formula	space group	system	theory	result
ScCu2Zn2	I4/mmm	-	r2SCAN	mean Bader charge (Sc) 1.62 e; mean Bader charge (Cu) -0.78 e; mean Bader charge (Zn) -0.03 e
hexagonal Ta4SnB3	P63/mmc, hexagonal	-	r2SCAN	mean Bader charge (Ta) 1.39 e; mean Bader charge (Sn) -0.62 e; mean Bader charge (B) -1.65 e
monoclinic Rh3Pt2B2	C2/m, monoclinic	-	r2SCAN	site moments (Pt) 0.04 μB
monoclinic HfTa2Sn	P21/m, monoclinic	-	r2SCAN	calculated band gap 0.0 eV
rhombohedral NaPbIn2Br6	R3, rhombohedral	-	r2SCAN+rVV10	nearest neighbours (In–Br) 2.90 Å; nearest neighbours (Na–Br) 2.92 Å; nearest neighbours (Pb–Br) 3.00 Å
orthorhombic Ba3As2O	Pbam, orthorhombic	-	r2SCAN+rVV10	energy of formation -1.8 eV per atom
MgPd4Zn2Ge	P4/mmm	-	r2SCAN	colour CIELAB (L*) 78; colour CIELAB (a*) 9; colour CIELAB (b*) 10; colour CIELAB (C*) 14
monoclinic Rb2NdTbS4	P2/m, monoclinic	-	r2SCAN+rVV10 shifted to the HSE06 gap	refractive index at long wavelengths 2.16; electronic permittivity 4.67; refractive index at 589 nm 2.27; birefringence at long wavelengths 0.100; birefringence at 589 nm 0.128; Abbe number 14
HgAuSe	C2/m	-	r2SCAN+rVV10	hole mass (along b) 0.17 m_e; hole mass (at 2° from a) 0.35 m_e; hole mass (at 2° from the normal to the ab plane) 12 m_e
monoclinic Ni2Zn2Ga	C2/m, monoclinic	-	r2SCAN	elastic constant (C44) 57.2 GPa; elastic constant (C55) 52.9 GPa; elastic constant (C66) 97.0 GPa; elastic constant (C15) 48.9 GPa; elastic constant (C25) -38.6 GPa; elastic constant (C35) -6.3 GPa
monoclinic KCu7CdO2(SeO3)2Cl9	C2/m, monoclinic	-	r2SCAN shifted to the HSE06 gap	onset of direct absorption at 1 per μm 3.06 eV; calculated onset above band gap 0.16 eV; onset of direct absorption at 10 per μm 3.31 eV; direct absorption at 589 nm 0.00 per μm; efficiency of an ideal solar cell 0.5 μm thick by direct absorption 3.8 %
rhombohedral Rb2TlNiF6	R-3, rhombohedral	-	r2SCAN+U	energy above hull 56 meV/atom; density 5.39 g/cm³; formation energy with spin-orbit coupling -2.476 eV/atom
monoclinic Rb2NaTl3I6	C2/m, monoclinic	-	r2SCAN+rVV10	mean Bader charge (Rb) 0.81 e; mean Bader charge (Na) 0.88 e; mean Bader charge (Tl) 0.60 e; mean Bader charge (I) -0.72 e
trigonal K2TeF6	P31c, trigonal	-	r2SCAN	energy of formation -2.7 eV per atom
triclinic BaCu(CO3)2	P-1, triclinic	-	r2SCAN+U	calculated band gap 2.2 eV
trigonal RbKRuF6	P312, trigonal	99Ru Mössbauer resonance	r2SCAN	isomer shift against Ru metal (Ru) -0.33 mm/s; quadrupole coupling (Ru) 1.97 mm/s; field gradient Vzz (Ru) 25.4 ×10²¹ V/m²; field gradient's asymmetry (Ru) 0.07
monoclinic La8Co2Ni	Cm, monoclinic	-	r2SCAN	plasma frequency 1.64 eV; rms Fermi velocity 1.77 ×10⁵ m/s; resistivity times mean free path 35.4 ×10⁻¹⁶ Ω m²; lowest plasma frequency 1.42 eV; highest plasma frequency 1.89 eV; resistivity times mean free path along best axis 30.1 ×10⁻¹⁶ Ω m²
orthorhombic NaLiY2S4	Imma, orthorhombic	-	r2SCAN	energy above hull 10 meV/atom; cohesive energy 4.96 eV/atom; density 3.22 g/cm³
monoclinic VF4	C2/m, monoclinic	-	r2SCAN+U+rVV10 shifted to the HSE06 gap	refractive index at 589 nm (at 10° from a) 1.52; refractive index at 589 nm (along b) 1.65; refractive index at 589 nm (nearly perpendicular to the ab plane) 1.91
Rh3IrAl4	Pmmm	-	r2SCAN	resistivity times mean free path along worst axis 21.4 ×10⁻¹⁶ Ω m²
PdTi5S10	P-1	-	r2SCAN	plasma frequency 1.32 eV; rms Fermi velocity 2.75 ×10⁵ m/s; resistivity times mean free path 81.7 ×10⁻¹⁶ Ω m²; lowest plasma frequency 1.17 eV; highest plasma frequency 1.46 eV; resistivity times mean free path along best axis 69.1 ×10⁻¹⁶ Ω m²
tetragonal MgZrTi2	P4mm, tetragonal	-	r2SCAN	interband ε2 (3 eV) 14; interband ε2 (5 eV) 6.7
cubic Rb2NaScAt6	Fm-3m, cubic	-	r2SCAN + SOC	r2SCAN gap with the coupling 1.72 eV
orthorhombic As2O5	-	-	r2SCAN	elastic constant (C44) 74.7 GPa; elastic constant (C55) 71.3 GPa; elastic constant (C66) 73.5 GPa